DFT results

monoclinic ordered Hf0.8Zr0.2O2 [C2/m], at 2.5 GPa
functional: DFT (PBEsol)
first-shell Hf bond distance (max.): 2.174 angstrom
ΔV/V_0: -0.907 %

orthorhombic ordered W0.25Mo0.75Te2 [Pmm2], -1% biaxial strain in the (010) plane
functional: rev-vdW-DF2
first-shell Te bond distance (max.): 2.732 angstrom
(010) out-of-plane strain: 0.514 %

tetragonal O2 Pb1 Sn1 Sr6 [P4/mmm], +2% uniaxial strain along [100], other dimensions held
functional: DFT (LDA)
mean nearest-neighbor separation: 2.740 angstrom
shortest O–neighbor distance in the first coordination shell: 2.517 angstrom
first-shell O bond distance (max.): 2.573 angstrom

tetragonal N11 Si6 Y3 [P4bm]
functional: PET-OMAD-S (machine-learned potential)
E_f: -1.47 eV/atom

tetragonal ordered InP0.5As0.5 [P-4m2]
functional: DFT (PBE)
E_f: -0.23 eV/atom

tetragonal Bi3 K5 Sr2 [I4/mmm]
functional: DFT (PBEsol)
G_VRH: 9.30 GPa
Young's modulus (Voigt–Reuss–Hill average): 23.15 GPa
single-crystal elastic constant C11: 28.32 GPa
single-crystal elastic constant C12: 10.45 GPa
single-crystal elastic constant C13: 9.20 GPa
single-crystal elastic constant C33: 22.76 GPa

tetragonal La1 Lu1 O6 Ti2 [P4/mmm]
functional: DFT (PBE)
near-Fermi-level density of states (DOS, window half-width ≈ 0.2 eV): 0.420 states/eV per atom

MnCoAs4 [P2/m]
functional: SevenNet-0 (machine-learned potential)
softest optical mode frequency at q = 0 (negative if unstable): 76.08 1/cm

CdSnO3 [C2/m]
functional: DFT (PBEsol)
m_e*: 0.19 m_0

orthorhombic Al3 As2 B1 Sb2 [Amm2]
functional: DFT (PBEsol)
bulk modulus B_0: 67 GPa

Bi4AsTe4Cl [C2/m], -3% biaxial strain in the (100) plane, other dimensions held
functional: PET-MAD-S 1.6+D3(BJ) (machine-learned potential)
strain energy per atom: 16.06 meV atom⁻¹
direction-averaged in-plane stress σ_ip (positive for tension): -2.774 GPa

hexagonal V1 Zr2 [P-6m2]
functional: DFT (PBEsol)
ρ: 6.714 g/cc
mean nearest-neighbor separation: 2.813 angstrom
unit-cell parameter a: 4.742 angstrom
unit cell dimension c: 2.964 angstrom
mean distance between the Zr site and its first-shell neighbors: 3.044 angstrom